First-principles data

Zr2AgCu (P4mm), on the lattice of Ti2AgCu
functional: r²SCAN
mean NN distance: 2.649 Å
Zr-site bond length averaged over the 14 nearest neighbours: 2.946 Å

ScAgGeS$_4$ (I-4), constrained to the AgAlGeS$_4$ lattice
functional: r²SCAN
wavenumber of the lowest-lying optical phonon at the Brillouin zone centre (negative if imaginary): 42.41 cm^-1

Si$_7$C (Amm2), shear strain of +2.25% between the [100] and [001] directions
functional: SCAN+rVV10
density of electronic states g(E) within roughly 0.2 eV on either side of the Fermi level: 0.061 states/eV per atom
E$_{strain}$: 2.412 meV atom⁻¹
shear stress: 1.976 GPa

RbIF$_6$ (R-3)
functional: DD-RSH-CAM
calculated band gap E$_g$: 7.76 eV

cadmium lead fluoride (CdPbF$_6$) (R-3), +3% biaxial strain parallel to (0001), zero out-of-plane strain
functional: LDA
wavenumber of the lowest-lying optical phonon at the Brillouin zone centre (negative if imaginary): 71.84 cm^-1

KSrBi (F-43m)
functional: LDA
remark: without LO-TO splitting
top zone-centre optical mode: 128 cm^-1

Cd2GeSiBi4 (I-4)
functional: WC
E$_{form}$: 0.26 eV atom⁻¹

AgCuSn intermetallic (Cc)
functional: SG4
density of electronic states g(E) within roughly 0.2 eV on either side of the Fermi level: 0.280 states/eV per atom